Simulation summary

At the PBE level, the (110) surface of Fe5PtNi4 (Pmmm) (6.3 Å film) shows a density of states N(E) averaged over approximately EF ± 0.2 eV of 0.873 states/eV per atom, a spin polarisation in the vicinity of the Fermi level of -68.29 % and a highest spin magnetic moment among all atomic sites of 2.918 μ_B.
According to PBE, Zr3Si3N8 (Pm) (remark: doubtful) has an electron effective mass of 0.79 m_0.
According to PBE, Fe2PtPd (Pmmm) has a density of states N(E) averaged over approximately EF ± 0.2 eV of 0.682 states/eV per atom, an average vF of 4.268 10⁵ m/s, a spin polarisation in the vicinity of the Fermi level of -50.42 % and a highest spin magnetic moment among all atomic sites of 2.993 μ_B.
At the MS2 level, a Li_i⁰ center in quartz (SiO2) (P3_121) (Si-rich environment, 27 atoms per supercell) (remark: doubtful: it includes the strain energy of another functional's geometry) shows a formation energy E_f of 1.47 eV.
According to PET-OMat-S (machine-learned potential), a TiRuTe(110) slab (F-43m) (10.7 Å thick film) has a surface energy γ of 1.23 J/m².
At the PBE level, MnFe2Ni (Pmmm) (remark: doubtful) shows a magnetic moment of 0.60 Bohr magnetons per atom.
At the optB86b-vdW level, a Pb_Cu center in CuAgGa2Se4 (I-4) (1 of 4 replaced) (remark: doubtful: it includes the strain energy of another functional's geometry) shows an energy of substitution of 1.20 eV.
At the PBE level, ordered HfSn0.5Ge0.5O4 (Immm) shows a calculated largest energy gap near the Fermi level of 2.055 eV and a calculated E_gap (HOMO-LUMO) of 2.055 eV.
At the r²SCAN+rVV10 level, a V_Na⁰ center in Suzuki-type Na6MnCl8 (supercell of 30 atoms) shows a total spin magnetic moment of the cell of 9 μ_B and a highest spin magnetic moment among all atomic sites of 4.050 μ_B.
According to PBE, an atomically thin sheet of InSbSe2Te (remark: doubtful) has an E_vac − E_CBM of 4.67 eV.
At the PBEsol level, the (010) surface of TiTaAl4 (Amm2) (5.9 Å film) shows a density of states N(E) averaged over approximately EF ± 0.2 eV of 0.616 states/eV per atom.
According to r²SCAN+rVV10, a Fe4Co(001) slab (I4/mmm) (14.1 Å thick film) has a magnetic moment of 2.57 Bohr magnetons per atom.
At the rev-vdW-DF2 level, an atomically thin sheet of Ge2C3 (R3m) (number of layers: 2) (remark: doubtful) shows a cleavage energy of 0.53 J/m².
At the PBE level, a Sn_Al center in AlSb (I-4m2) (biaxial ε∥ = -1.5% on (001), 25% Sn) shows a calculated E_gap (HOMO-LUMO) of 0.000 eV.
According to PET-OMat-S+D3(BJ) (machine-learned potential), an atomically thin sheet of NiBr2 (R-3m) (layer number N = 1) has a cleavage energy of 0.28 J/m².
At the LDA level, an atomically thin sheet of ordered TiS1.5Se0.5 (Cm) (layer number N = 1) shows a heat of formation of -1.25 eV atom⁻¹.
According to HSEsol, Zn2PBr (R3m) has a calculated band gap of 0.68 eV.
At the MACE-MPA-0+D3(BJ) (machine-learned potential) level, a Ti_i⁰ center in Cu2CdTiS4 (I-42m) (32-atom host supercell, chemical potentials taken from the elemental phases) shows a formation energy E_f of -0.66 eV.
According to MACE-MPA-0 (machine-learned potential), WCu5 (P6322) has a bulk modulus K of 184 GPa.
According to PBE, Te substituting for Se (site 2 of 5) in Hf2Sn2S3Se5 (Pm) (1 in 10) has a calculated E_gap (HOMO-LUMO) of 0.000 eV.
According to PBE, Cu substituting for Mg in cubic perovskite KMgF3 (Pm-3m) (1 in 7) has an energy of substitution of 6.41 eV.
According to r2SCAN, a V_Se⁰ center (next to 3 Nb) in NbWSe4 (P-6m2) (supercell of 24 atoms) has a density of states N(E) averaged over approximately EF ± 0.4 eV of 0.217 states/eV per atom.
According to PET-OMAD-S+D3(BJ) (machine-learned potential), an atomically thin sheet of As2S3 (P-1) (layer number N = 1) has a cleavage energy of 0.53 J/m².
At the HSE06@PBE level, an atomically thin sheet of ordered WS1.25Se0.75 (Cm) (number of layers: 2) (remark: doubtful) shows a VBM depth below vacuum of 4.74 eV.
At the SCAN level, a V_B⁰ center in zinc-blende BP (P-rich environment, 54 atoms per supercell) (remark: doubtful: it includes the strain energy of another functional's geometry) shows a formation energy E_f of 3.20 eV.
According to PBE, FeCl2 (R-3m) has a density of states N(E) averaged over approximately EF ± 0.2 eV of 0.749 states/eV per atom, an average vF of 1.656 10⁵ m/s, a spin polarisation in the vicinity of the Fermi level of -100 % and a highest spin magnetic moment among all atomic sites of 3.433 μ_B. Experimentally, it has an ordered moment of 4.4 μB (hexagonal, for Fe, neutron diffraction).
According to PBE, a V_Pb⁰ center in PbS (I4/mmm) (biaxial ε∥ = +2.25% on (001), 32 atoms/cell) has a calculated largest energy gap near the Fermi level of 0.564 eV and a calculated E_gap (HOMO-LUMO) of 0.000 eV. In experiments on undoped PbS (Fm-3m), the band gap is 0.41 eV (direct).
At the HSE06 level, an atomically thin sheet of InTe shows an E_vac − E_CBM of 3.64 eV.
At the PBE level, Ag substituting for Zn (site 2 of 2) in Mg2Zn3O5 (R-3m) (1 in 12) shows an a-axis lattice constant of 3.053 Å, a c-axis length of 37.53 Å, a ⟨d⟩ from the doped site to its 6 NNs of 2.293 Å and a volumetric strain based on volume per atom of 1.427 %.
At the revTPSS level, an atomically thin sheet of ordered GeS0.25Te0.5Se0.25 (remark: doubtful: it includes the strain energy of another functional's geometry) shows a mixing enthalpy ΔH_mix with respect to Ge4SSe3 and Ge4STe3 in the same 2D structure of 3.208 meV atom⁻¹.
At the PBE level, Ge3C (P3m1) shows a lowest zone-centre optic mode frequency (negative when imaginary) of 66.21 cm^-1.
At the LDA level, a neutral O vacancy in akimotoite (MgSiO3) (R-3) (40-atom cell, from the pure elements) shows a formation energy E_f of 7.14 eV.